Simulation summary

We ran PET-MAD scaled to r2SCAN+rVV10, in a cluster expansion on structures that the potential relaxed and DFT didn't on cadmium silicon arsenide in Pna2₁, No. 33 and found that its order–disorder transition temperature is 3351 K, its complete disordering temperature (MLIP-based cluster expansion, scaled to DFT) is 3456 K, its proportion of anti-site defects at 1000 K (MLIP-based CE, DFT-scaled) is 0.0 % and its chemical ordering energy from a cluster expansion fitted to a machine-learning potential and rescaled to DFT is 137 meV per atom.